Task: estimate the PBEsol result for tetragonal ordered Si0.25Ge0.75O2 in No. 115.
Answer: density 2.608 g/cc, mean nearest-neighbor separation 1.673 angstrom, a 5.516 angstrom, unit cell dimension c 7.826 angstrom, Si–neighbour distance averaged over the 4 closest atoms 1.616 angstrom and Ge–neighbour distance averaged over the 4 closest atoms 1.716 angstrom

Q: What does PBEsol give for rhombohedral HfSSe in No. 160 (remark: doubtful: it includes the strain energy of another functional's geometry)?
A: The formation energy per atom is -1.32 eV/atom.

Q: What does r²SCAN give for the Cd_Al defect in monoclinic Hf5Al2C3 in No. 12 (1/6 substitution)?
A: The electronic density of states near the Fermi level (within about 0.4 eV) is 0.302 states/eV per atom.

Q: What does PBE give for the (010) surface of GeSiO4 in Cc (8.9 Å film)?
A: The EA is 5.47 eV.

Q: What does LDA give for the Sn_Si defect in fluorite-type CoSi2 (1/16 substitution)?
A: The electronic density of states near the Fermi level (within about 0.4 eV) is 0.344 states/eV per atom.

Q: What does PW91 give for a sheet of PdNb2Se6?
A: The work function φ is 5.24 eV.

Q: What does PBEsol give for the cubic BN (110) surface (d_slab = 5.1 Å) (remark: doubtful: it includes the strain energy of another functional's geometry)?
A: The surface energy is 3.03 J m⁻².

Task: estimate the SCAN result for the Cl_i× defect in rhombohedral ZrNCl in No. 166 (24-atom supercell, elemental reference states) (remark: doubtful: it includes the strain energy of another functional's geometry).
Answer: defect formation energy 3.16 eV

Task: estimate the PET-OMat-S (machine-learned potential) result for orthorhombic ordered Cd0.6Zn0.4Te in No. 44.
Answer: formation energy per atom -0.46 eV/atom

Task: estimate the PET-OMat-S (machine-learned potential) result for orthorhombic Zr2ScN3 in No. 71.
Answer: G_VRH 150.1 GPa, Hill-averaged Young's modulus 367.5 GPa, maximum zone-centre vibrational frequency of the computational cell 506.2 cm^-1, ΔE_mix vs. Fm-3m ZrN and Fm-3m ScN -34.16 meV/atom, Hill-averaged Poisson ratio 0.225 and polycrystalline longitudinal sound velocity 8.216 km s⁻¹

Q: What does PBEsol give for the (100) surface of LaCuOS in P4/nmm (3.9 Å film)?
A: The EA is 2.97 eV.

Q: What does PBEsol give for the O_C defect in trigonal TaWC in No. 156 (1/9 substitution)?
A: The electronic density of states near the Fermi level (within about 0.4 eV) is 0.393 states/eV per atom.

Q: What does WC give for the orthorhombic VCrAs2 (010) surface in No. 26 (d_slab = 18.5 Å)?
A: The electronic density of states near the Fermi level (within about 0.2 eV) is 0.710 states/eV per atom.

Q: What does PBE give for the (001) surface of HfZrO4 in P21/c (8.0 Å film)?
A: The ionization energy is 6.32 eV.

Task: estimate the TPSS result for the N_O defect (6-fold site) in tetragonal Sr2HfRuO6 in No. 87 (x_N = 16.7%).
Answer: electronic density of states near the Fermi level (within about 0.4 eV) 0.269 states/eV per atom, spin polarization near the Fermi level 14.64 %, total spin moment per cell 2.453 μB and largest local magnetic moment (spin contribution) 1.380 μB

Q: What does PET-OMat-S (machine-learned potential) give for the (11-20) surface of RuMo in R-3m (8.3 Å film)?
A: The surface energy is 2.47 J m⁻².

Task: estimate the MACE-MPA-0 (machine-learned potential) result for KPb3 in Pm-3m (remark: doubtful: the cell and its end members may not have kept one structure).
Answer: alloy formation energy referenced to the Fm-3m phases of potassium and lead -54.46 meV/atom

Task: estimate the PBEsol result for the orthorhombic Mo2C (001) surface (d_slab = 5.2 Å).
Answer: electronic density of states near the Fermi level (within about 0.2 eV) 0.694 states/eV per atom

Q: What does PBEsol give for orthorhombic NbPt2Si3 in No. 26?
A: The a is 3.553 angstrom, the lattice parameter b is 9.286 angstrom and the unit cell dimension c is 5.485 angstrom.

Q: What does HSE06 give for the monoclinic ZrO2 (010) surface (d_slab = 7.8 Å) (remark: doubtful: the cell's symmetry or starting geometry may have kept it from a lower structure)?
A: The ionization energy is 4.56 eV.

Q: What does PBE+D3(BJ) give for the zinc blende SnC (110) surface (7.1 Å layer with hydrogen surface passivation)?
A: The EA is 2.36 eV.

Task: estimate the r²SCAN result for T2-phase NaNbO3 (remark: doubtful: it includes the strain energy of another functional's geometry).
Answer: formation energy per atom -2.75 eV/atom
Experiment gives NaNbO3 (Pbcm) a formation enthalpy of -1315.9 kJ/mol (298 K).

Task: estimate the LAK result for SnSi3 in R3.
Answer: calculated widest DOS gap near the Fermi level E_F 0.833 eV and calculated electronic gap between occupied and empty levels 0.833 eV

Q: What does PBE0@PBE give for the (010) surface of Ge2N2O in Cmc21 (11.6 Å film)?
A: The calculated E_g (direct) is 3.988 eV.